{"formula": "joint attack of aqueous HF and H3O⁺ on cluster-modeled low-k organosilicate (Si(OH)3-CH3) with Si-C bond rupture", "case": "microsolvated by 3 additional H2O, c(preassociated etchant) = 1 mol/L, associative path", "xc": "ωB97M-V/C-PCM//B3LYP-D4", "remark": "this method missed its lab check", "ΔG(separated reactants → reactant complex) at 25 °C [kJ mol⁻¹]": 20.6, "relative Gibbs free energy of TS1 (Si-F bond forming and 3 H transfers, 25 °C, separated reactants set to zero) [kJ mol⁻¹]": 69.6, "free energy of the adduct intermediate relative to the isolated reactants at 25 °C [kJ mol⁻¹]": 16.6, "Gibbs energy at 25 °C of the second activated complex (Si–C bond scission and 2 hydrogen transfers) taking the separated reactants as zero [kJ mol⁻¹]": 161.6, "ΔG of the product complex vs. separated reactants (25 °C) [kJ mol⁻¹]": -87.1}
{"formula": "aqueous oxidation of the Si-H bond of Si(OSiH3)(SiH3)(OH)-H (a cluster model of silicon with oxygen) by H2O2", "case": "reactants plus 3 explicit H2O, etchant conc. 1 M, multistep oxidative route", "xc": "r2SCAN-D4/SMD//B3LYP-D4", "remark": "this method missed its lab check", "ΔG(separated reactants → reactant complex) at 25 °C [kJ mol⁻¹]": 21.2, "free energy of the adduct intermediate relative to the isolated reactants at 25 °C [kJ mol⁻¹]": 47.7, "Gibbs free energy change from the separate reactants to transition state 2 (O–H bond formation, Si–H and O–O bond rupture, H transfer) at 25 °C [kJ mol⁻¹]": 54.6, "ΔG of the product complex vs. separated reactants (25 °C) [kJ mol⁻¹]": -438.3}